When BaTe (P6₃/mmc) is calculated with r2SCAN+rVV10, the energy offset between the first and second valence bands is 0.00 eV.

We ran r2SCAN+rVV10 on Ta₂S (P4/nmm) and found that its electric field gradient V_zz at S is 2.09 ×10²¹ V/m², its EFG asymmetry parameter η at the S site is 0.00, its unsigned quadrupole coupling constant (QCC) of S is 3.51 MHz and its highest NQR transition frequency for S is 1.75 MHz.

When LiKSO₄ (P31c) is calculated with r2SCAN, the bulk modulus is 40 GPa.

We ran r2SCAN on Ag₂BaF₈ (I4̄) and found that its avg. Bader charge (Ag) is 1.53 e, its avg. Bader charge (Ba) is 1.78 e and its avg. Bader charge (F) is -0.60 e.

We ran r2SCAN on H₃O₅BeP (Pna2₁) and found that its electron DOS mass m_de is 0.55 m_0, its effective density of states at the conduction band edge at 300 K is 1e+19 cm⁻³, its gap to the next-higher conduction band is 1.64 eV, its effective mass of a hole (m*_h) is 4.1 m_0, its hole density-of-states effective mass is 4.4 m_0 and its effective density of states at the valence band edge at 300 K is 2.3e+20 cm⁻³.

We ran r2SCAN+U on NiK₂P₂O₆ (R3̄m) and found that its unsigned quadrupole coupling constant (QCC) of O is 5.65 MHz and its highest NQR transition frequency for O is 1.67 MHz.

When Ta₂AuS₄ (Imm2) is calculated with r2SCAN, the G-modulus is 29.0 GPa, the tensile modulus is 77.0 GPa, the transverse contraction ratio is 0.33, the D_calc is 7.65 g/cc, the B is 73.8 GPa and the universal anisotropy index A^U is 7.4.

When NbTaGe₄ (C2/m) is calculated with r2SCAN, the intensity reflection coefficient at 450 nm is 57 %, the intensity reflection coefficient at 550 nm is 53 %, the intensity reflection coefficient at 633 nm is 52 % and the intensity reflection coefficient at 650 nm is 53 %.

When Ir₅Ti₂Si (Pbam) is calculated with r2SCAN, the Ti 3d orbital occupancy per atom is 2.8, the barycentre of the filled part of the Ti 3d band referenced to the Fermi energy is -3.42 eV, the Ir 5d orbital occupancy per atom is 8.0, the barycentre of the filled part of the Ir 5d band referenced to the Fermi energy is -3.77 eV, the Si 3p orbital occupancy per atom is 2.9 and the barycentre of the filled part of the Si 3p band referenced to the Fermi energy is -5.38 eV.

We ran r2SCAN+U on hexagonal InFeO₃ and found that its O 2p orbital occupancy per atom is 5.0 and its DOS-weighted average of E − E_VBM over occupied O 2p states is -2.81 eV.

We ran r2SCAN on CaSe₂O₅ (Pbca) and found that its shortest Se–O bond length is 1.66 Å and its shortest Ca–O bond length is 2.35 Å.

When MgIn5Sn2 (Pbam) is calculated with r2SCAN, the CIELAB lightness L* is 95, the CIE a* is 0.00, the CIELAB b* is 0.00 and the CIELAB chroma is 0.00.